Calculated properties

scalar-relativistic Hartree-Fock gives an isolated pair of neutral Pd and Ba atoms (lowest electronic state found, spin-unrestricted) (remark: unlike r2SCAN's) a N_α − N_β at R = 0.7 Å of 4, a N_α − N_β at R = 0.8 Å of 4 and a N_α − N_β at R = 0.9 Å of 2.
HSE06 gives interstitial H near the interface of SiO2 with the ±c faces of 4H-SiC (1.2 Å into the amorphous SiO2 from interface 1, the Si face, (0001), of 4H-SiC against SiO2, bonded to 1 C at charge +2, bonded to 1 Si at charge -1, Fermi level at the VBM of 4H-SiC, against H2 molecules) (remark: one site in one model; not checked against measurements) an E^f (q = +1) of -2.19 eV and an E^f (q = 0) of -0.53 eV.
HSE06 on r2SCAN geometries predicts that the 12 Ga atoms in amorphous In-Ga-Zn-O (In:Ga:Zn = 3:1:2) (defect-free, melt-quenched sample 7) (remark: such values missed their lab check; a learned potential made the glass) has a mean absolute ⁷¹Ga quadrupolar coupling constant C_Q over all sites of 15.4 MHz, an average magnitude of C_Q(⁷¹Ga) for the 9 Ga atoms bonded to 4 O of 15.0 MHz and an average magnitude of C_Q(⁷¹Ga) for the 3 Ga atoms bonded to 5 O of 16.7 MHz.
harmonic transition-state theory on rev-vdW-DF2 gives the surface reaction NH(ads) + O(ads) → OH(ads) + N(ads) on Si-terminated PtSi(011) (b < a < c setting) (remark: this method missed its lab check on barriers; the surface itself rearranges; the barrier may be too low, as DFT didn't follow the whole path) a base-10 logarithm of the per-site forward rate constant in s⁻¹ at 200 °C and unit coverages of 2.1, a base-10 logarithm of the per-site forward rate constant in s⁻¹ at 300 °C and unit coverages of 4.0, a base-10 logarithm of the per-site forward rate constant in s⁻¹ at 400 °C and unit coverages of 5.4 and a log10(k_rev/s⁻¹) at 300 °C, per site at unit coverages of 5.2.
r²SCAN gives C on Al's site next to C on O's site in α-Al2O3 (R-3c) (charge +3, C1 symmetry) (remark: the structure may be metastable in r2SCAN) an average C–O bond length (2 bonds) for the defect C atom closer to its nearest O of 1.397 Å, an avg. C–O separation (2 O neighbours, C of the defect more distant from its closest O) of 1.493 Å and a net spin magnetic moment of 0 μ_B.
DD-r2SCAN gives Al on Si's site in α-quartz SiO2 (P3221) (net spin 1 μB at charge 0 and 0 μB at charge -1) (remark: such values missed their lab check) an emission FWHM at 0 K for electron capture in charge state 0 of 0.79 eV.
r2SCAN with a full core hole predicts that an O atom (of a hydroxyl; neighbours Ga at 1.90 Å (which has 4 O), Ga at 2.03 Å (5 O); H at 0.978 Å; 0.98 Å from the defect) at interstitial H (charge +1; as a hydroxyl; nearest metals Ga at 2.3 Å, Ga at 2.4 Å, In at 2.6 Å, Ga at 3.0 Å and Ga at 3.0 Å) in amorphous InGaZnO4 cooled from the melt at 3 K/ps (remark: such values missed their lab check; a learned potential made the glass) has an oxygen K-edge absorption threshold shift ΔE relative to the same atom in the absence of the defect of 1.61 eV and a shift in the center of gravity of the O K-edge absorption relative to the same atom without the defect of 0.95 eV.
r2SCAN-D4//ωB97X-D3(BJ) predicts that the gas-phase dissociative ionization e⁻ + TaMe3 → TaMe2⁺ + CH3 + 2 e⁻ (remark: not checked against measurements; a ground state's spin is unsure) has a thermodynamic threshold (T = 0 K) of 9.49 eV.
ωB97M-V//ωB97X-D3(BJ) gives the gas-phase dissociative electron attachment e⁻ + ZnMe(OCH2CF3) → ZnMe⁻ + OCH2CF3 (remark: not checked against measurements) a thermodynamic threshold (T = 0 K) of 3.18 eV.
r2SCAN+rVV10 predicts that Mg/Hf co-doped zinc-blende Al0.67Sc0.33N (8.33% Mg and 8.33% Hf, as fractions of cation sites) (0 GPa, Al24Sc16Hf4Mg4N48 quasirandom supercell, single configuration) has an effective coordination number of Al of 4.0, a mean interatomic distance from Al to its bonded neighbors of 1.918 Å, an effective coordination number of Sc of 3.9, a mean interatomic distance from Sc to its bonded neighbors of 2.077 Å, an effective coordination number of Mg of 4.0 and a mean interatomic distance from Mg to its bonded neighbors of 2.089 Å.
r2SCAN molecular dynamics predicts that one impact of a neutral 25 eV Ar atom on initially bare Cu(111), after adding 9.1 Cl per nm² (incident along the normal, aimed at a point 0.1 Å from the middle of the widest gap between the top atoms, on a line that passes 0.09 Å from Cu 0.5 Å below the top and 1.39 Å from Cu 2.5 Å below the top, slab at 0 K) (remark: not checked against measurements; one trajectory, not a mean) has an E_kin(reflected Ar) of 3.41 eV, a scattered Ar energy normalized to its incident energy of 13.6 %, an outgoing angle of the reflected argon atom with respect to the surface normal of 0 deg and a θ_scat of reflected Ar (measured from the incident direction) of 180 deg.
r²SCAN gives a H interstitial defect next to Hf-site Sc in m-hafnium dioxide (spin magnetic moments of 1 and 0 μB in charge states -1 and -2, respectively) (remark: one charge is never the lowest (negative U); the pair isn't bound at some charges; such energies were too low in their lab check) a vertical photoionization energy for electron emission from charge state -2 of 3.88 eV.
r2SCAN on r2SCAN+rVV10 geometries predicts that a surface Si atom (bonded to Si and 2 Ge, and to O of the adsorbate; 2.6 Å below the adsorbate-free surface's top heavy atom) beside reacted MoO2Cl2 (split into Cl2HMoO (with H from the slab, on Ge) and O (on Si)) on dimerized (100) surface of Si0.5Ge0.5 with (2×1) periodicity and one hydrogen atom adsorbed on each dimer atom (adsorption density 0.82 nm⁻²) (remark: one random arrangement of the alloy; other products may be lower) has a ground-state q_Bader(Si) of 1.12 e and a Bader charge on core-ionised Si, counting the hole's positive charge of 0.20 e.
ωB97M-V/SMD//B3LYP-D4 with 12 explicit outer waters predicts that the aqueous equilibrium [Fe(H2O)6]³⁺ + C3H5O3⁻ ⇌ [Fe(C3H5O3)(H2O)4]²⁺ + 2 H2O (ligand, in any protonation state: L-lactate) (remark: this method missed its lab check; the method's mean absolute error on like measurements is 1.8 log units) has a log K for binding at 25 °C of 2.4 and a standard Gibbs free energy change for the reaction at 25 °C of -13.7 kJ mol⁻¹.
rev-vdW-DF2 predicts that Ta substituting for one Al atom in the first atomic layer of Al-terminated γ-TiAl(110) (indices given with respect to the four-atom unit cell) (remark: this method missed its lab check on pure metals) has a Ta_Al defect formation energy with chemical potentials from solid Ta and solid Al of 1.79 eV and a segregation energy E_seg with respect to the same type of site at a depth of 5.5 Å (negative if this site is favoured) of 0.75 eV.
r2SCAN molecular dynamics gives one impact of a neutral 25 eV Ar atom on restructured amorphous Si3N4 with fluorine and NH (incident along the normal, aimed at a point 0.1 Å from the highest Si atom, on a line that passes 0.69 Å from F 0.6 Å above the top and 0.10 Å from Si 0.8 Å below the top, slab at 0 K, depths below the host's highest atom, negative above it) (remark: one trajectory, not a mean; a learned potential made the glass) a projectile kinetic energy E_k at time 64.7 fs of 1.47 eV, a projectile kinetic energy E_k at time 102.2 fs of 2.70 eV, a projectile kinetic energy E_k at time 118.7 fs of 2.79 eV, a projectile kinetic energy E_k at time 135.2 fs of 2.84 eV and a projectile kinetic energy E_k at time 167.8 fs of 2.86 eV.
r2SCAN+rVV10 gives TiCl4 on hydroxylated hexagonal La2O3(0001) at 10.0 OH nm⁻² (molecularly adsorbed at 0.83 per nm²) (remark: one of several forms of this termination; the surface is metastable, as it has a lower form; a bond of the surface opens) a deformation energy of the surface of 2.75 eV, an adsorbate distortion energy of 2.86 eV, an adsorbate-surface interaction energy E_int at the adsorbed geometry of -9.18 eV, a nonlocal correlation contribution to the adsorption energy (dispersion) of -0.50 eV, a change in zero-point energy upon adsorption of 0.03 eV and a maximum harmonic frequency of the adsorbate of 880 1/cm.
r2SCAN+rVV10 predicts that the antipolar Pbca phase of ZrO2 with 3.12% cation-site Y and 1.56% anion-site F substitution (0 GPa, Zr31YO63F quasirandom supercell, single configuration) (remark: not checked against measurements) has a shortest axis of the pseudocubic unit cell of 5.042 Å, a middle pseudocubic lattice parameter of 5.096 Å and a maximum pseudocubic lattice parameter of 5.267 Å.
PBE0-D3(BJ)/SMD//B3LYP-D4 gives the breaking of the Si-O bond in a cluster model of SiO2, Si(OSiH3)F2-OSiH3, by aqueous H2O2 along a pathway that preserves the latter's O-O bond (3 added explicit waters, c(etchant) = 1 mol/L, associative path instead of the lowest path located) (remark: this method missed its lab check) a Δ‡G at 25 °C (greatest increase from the reactants or any preceding local minimum) of 82.5 kJ mol⁻¹.
PBEsol predicts that wurtzite GaN alloyed with Y at 33.3% of the cation sites ((0001) layer biaxially strained by +2%, one Ga32Y16N48 quasirandom cell, no configurational averaging) (remark: not checked against measurements) has a longitudinal wave velocity along the c axis at constant electric displacement of 6.29 km s⁻¹.
PBEsol predicts that a 4-atom Mg cluster on bare cubic TaN(100), distorted (lowest form found, unreacted with the surface) (remark: the same calculation in r2SCAN+rVV10 missed its lab check; a larger cell may hold a lower, longer shape; a soft, vacancy-free slab, unlike the real crystal) has an average adatom–adatom binding energy per atom of the cluster, isolated-adatom reference (positive = attractive) of 0.40 eV, an energy required to detach a single atom from the cluster onto the bare surface as an isolated adatom of 0.44 eV, an excess energy per atom relative to the bulk metal of 0.07 eV, an E_b/n relative to isolated gas-phase atoms (positive = bound) of 1.64 eV and a fragmentation energy into adsorbed clusters of 2 and 2 atoms of 0.51 eV.
LAK + defect scattering theory predicts that Si-site Cl in orthorhombic rhodium monosilicide (Pnma) (remark: not checked against measurements; only the initial slope, as a whole at.% may add far less) has an isotropic average of the dilute-limit defect resistivity per at.% of 245 μΩ cm per at.%.
binary-encounter-Bethe (BEB) theory on Hartree-Fock orbitals with an ωB97M-V threshold gives gaseous ZnEt(SiMe3) (name: ethyl(trimethylsilyl)zinc) (remark: not checked against measurements) a 70 eV total electron ionisation (EI) cross-section of 21.0 Å², a 100 eV total electron ionisation (EI) cross-section of 20.3 Å², a 200 eV total electron ionisation (EI) cross-section of 16.0 Å², a 500 eV total electron ionisation (EI) cross-section of 9.54 Å² and a 1000 eV total electron ionisation (EI) cross-section of 5.86 Å².
PBEsol gives the band of the symmetric Si-H stretch of SiH2 bonded to Cl and Si (one mode per cell) at the reacting site after the step SiH2Cl2(g) → SiH2Cl* + Cl* (at the two atoms of one dimer (bare Si and bare Si)) on (2×1) Si(001) with H termination everywhere else (cell area 2.4 nm²) (remark: the product may have lower forms) a band position (harmonic approximation) of 2130 1/cm.